Computed values

compound & system & functional & remark & segregation energy from a substitutional site in bulk Al3Sc (negative if bound) (most stable site) [eV] \\
\hline
Mn_Sc at the Σ5 (210)[001] STGB in L1₂ Al3Sc & areal solute density 1/1.12 nm⁻² & DFT-PBEsol & not checked against measurements & -0.36 \\